Simulation summary

The F–Cd complex (F_N–Cd_Ga) in alpha-gallium mononitride (charge 0, spin 1/2, about C1 symmetry, nucleus: N with 4 Ga at 1.95 to 1.96 Å, 1.96 Å from the atom with the most spin) was studied in PBEsol on HSE06 geometries (remark: this charge is never the stable one), where its isotropic ¹⁴N hyperfine coupling a equals 12.4 MHz, its axial ¹⁴N hyperfine coupling b (A∥ = a + 2b) equals 1.40 MHz, its quadrupole coupling eQVzz/h of ¹⁴N equals 0.21 MHz and its net spin on the atom (in its Voronoi cell) equals 0.031 electrons.
An In atom (with a share of the trapped electrons; neighbours O at 2.15, 2.15, 2.23, 2.25 and 2.33 Å; nearest metal In at 3.07 Å; 2.63 Å from the defect) at interstitial H (charge -1; as a hydroxyl; nearest metals In at 2.6 Å, In at 2.6 Å, Ga at 2.8 Å, Ga at 2.9 Å and In at 2.9 Å) in In-Ga-O in the amorphous phase (In:Ga at. ratio 2:1) was studied in HSE06 ΔSCF on r²SCAN geometries (remark: not checked against measurements; a learned potential made the glass; it may ionize in a larger cell; metals trap two of the electrons, and in HSE06 such forms are almost never as stable as charge +1; includes a lasting rearrangement of the glass; without the cell's charged background, about 0.2 eV higher per unit of positive charge), where its core-level In 3d binding-energy shift (relative to its element's mean in the defect-free film) equals -0.61 eV.
Within DFT-PBEsol, the band of the Si-H stretch of SiH bonded to three Si (mixed with the antisymmetric Ge-H stretch of GeH3 bonded to Si; one mode per cell) at the reacting site after the step GeH4(g) → GeH3* + H* (at an adatom and the nearest rest atom (bare Si and bare Si)) on 2×2 adatom structure of clean Si(111) (1.5 nm² cell) (remark: not checked against measurements; the product may have lower forms) is found to have an infrared intensity (per cell, field normal to the surface) of 5.1 km/mol.
The Ta–Sn complex (Ta_Hf–Sn_Hf) in monoclinic hafnium(IV) oxide (P21/c, no. 14) (charge 0, spin 1/2, about C1 symmetry, nucleus: O with 2 Hf at 2.03 to 2.10 Å and 1 Sn at 2.05 Å, 2.05 Å from the atom with the most spin) was studied in hybrid DFT (HSE06) (remark: this charge is never the stable one), where its isotropic ¹⁷O hyperfine coupling a equals -61.0 MHz, its axial ¹⁷O hyperfine coupling b (A∥ = a + 2b) equals -8.93 MHz, its quadrupole coupling eQVzz/h of ¹⁷O equals -2.43 MHz, its field-gradient asymmetry η equals 0.65, its net spin on the atom (in its Voronoi cell) equals 0.056 electrons and its net s spin on the atom (in its PAW sphere) equals 0.007 electrons.
the gas-phase abstraction Mo(PhMe)2 + CH3 → Mo(cyclo[C(CH2)CHCHCHCHCH])(PhMe) + CH4 was studied in ωB97M-V//ωB97X-D3(BJ) (remark: this method missed its lab check on transition metals' reaction enthalpies), where its reaction enthalpy at 298 K equals -75.5 kJ/mol, its Gibbs energy of reaction at 100 °C and 1 bar equals -78.9 kJ/mol, its Gibbs energy of reaction at 200 °C and 1 bar equals -79.3 kJ/mol, its Gibbs energy of reaction at 300 °C and 1 bar equals -79.6 kJ/mol and its Gibbs energy of reaction at 400 °C and 1 bar equals -79.8 kJ/mol.
the rupture of the Ti–O linkage of TiF3–OSi(OH)3 (a molecular model of titanium silicate) on reaction with HCl in water (3 further explicit waters, etchant at 1 mol/L, its parts already together, a path on which the metal first binds the new group) was studied in PBE0-D3(BJ)/SMD//B3LYP-D4 (remark: this method missed its lab check; rough, as its top isn't a saddle; the metal has fewer neighbors than in many solids, so may react far more easily than its film; the metal may hold too few waters; ωB97M-V's barriers on metals are below measured ones; forms with a further bridge, which can be much lower, were left out), where its Gibbs energy barrier at 25 °C (largest rise from the reactants or any minimum reached first) equals 37.9 kJ/mol and its log10 of the Eyring rate per bond in s⁻¹ (25 °C, 1 mol/L of preassociated etchant) equals 6.2.
Within HISS, an O vacancy in amorphous In-Nb oxide (In:Nb = 5:1) (mean over sites, Fermi level at the conduction band minimum, against ½O2) (remark: a learned potential made the glass; not checked against measurements; single trapped electrons weren't searched, and may be lower in hybrids) is found to have a formation energy (charge +2) of 4.02 eV.
Within r²SCAN on HSE06 geometries, Ga on Zr's site in monoclinic ZrO2 (P21/c) (charge +1, spin 1, about C1 symmetry, nucleus: Zr with 7 O at 2.06 to 2.27 Å, 3.72 Å from the atom with the most spin) (remark: a lower, rearranged state exists; the sign means little, as η is near 1) is found to have a quadrupole coupling eQVzz/h of ⁹¹Zr of 37.5 MHz.